{"formula": "Si3Ge (112) [P-4m2] [diamond structure (110)] covered by HfSiO4 (101) [I4_1/amd]", "xc": "r2SCAN+rVV10", "work of separation [J/m²]": 0.92, "shortest distance across [Å]": 1.74, "interface dipole [eV]": -0.78}
{"formula": "MgTiO3 (0001) [R-3] covered by MoSe2 (0001) [P6_3/mmc]", "xc": "r2SCAN+rVV10", "work of separation [J/m²]": 0.42, "shortest distance across [Å]": 2.79, "interface dipole [eV]": -0.16}
{"formula": "AgAlTe2 (110) [I-42d] covered by ZnSnSb2 (110) [I-42d]", "xc": "r2SCAN+rVV10", "work of separation [J/m²]": 1.02, "shortest distance across [Å]": 2.64, "interface dipole [eV]": -0.03}
{"formula": "BeTe (110) [F-43m] covered by ZnSiAs2 (110) [I-42d]", "xc": "r2SCAN+rVV10", "work of separation [J/m²]": 1.37, "shortest distance across [Å]": 2.21, "interface dipole [eV]": 0.22}
{"formula": "ScN (001) with an Y (0001) overlayer", "xc": "r2SCAN+rVV10", "remark": "this method failed its lab check", "work of separation [J/m²]": 1.76, "work of adhesion (at most twice the metal's surface energy) [J/m²]": 1.76, "contact angle [degrees]": 63}
{"formula": "NiAl (110) [Pm-3m] covered by SrHg (110) [Pm-3m]", "xc": "r2SCAN+rVV10", "work of separation [J/m²]": 1.89, "shortest distance across [Å]": 2.83, "contact potential [eV]": -2.11}
{"formula": "Ti2AlN (0001) [P6_3/mmc] covered by V3Sb (100) [Pm-3n]", "xc": "r2SCAN+rVV10", "work of separation [J/m²]": 3.98, "shortest distance across [Å]": 2.15, "contact potential [eV]": -1.29}
{"formula": "Ag3PS4 (100) [Pmn2_1] covered by YPtSb (110) [F-43m]", "xc": "r2SCAN+rVV10", "work of separation [J/m²]": 1.24, "shortest distance across [Å]": 2.45, "interface dipole [eV]": -1.53}
{"formula": "NiAl(110) on YOF(0001) (rhombohedral oxyfluoride structure)", "xc": "r2SCAN+rVV10", "remark": "this method failed a lab check: a work of adhesion's change between two substrates", "work of separation [J/m²]": 0.42, "work of adhesion (at most twice the metal's surface energy) [J/m²]": 0.42, "contact angle [degrees]": 142}
{"formula": "BAs (110) with a Sb (0001) overlayer", "xc": "r2SCAN+rVV10", "remark": "this method failed its lab check", "work of separation [J/m²]": 0.34, "work of adhesion (at most twice the metal's surface energy) [J/m²]": 0.34, "contact angle [degrees]": 83}
{"formula": "Fm-3m NiO(100) on I-42d MgGeP2(001)", "xc": "r2SCAN+rVV10", "work of separation [J/m²]": 1.07, "shortest distance across [Å]": 2.01, "interface dipole [eV]": -0.61}
{"formula": "SrMoO4 (112) [I4_1/a] covered by YSi2 (11-20) [P6/mmm]", "xc": "r2SCAN+rVV10", "remark": "this method failed a lab check: work of separation", "work of separation [J/m²]": 0.67}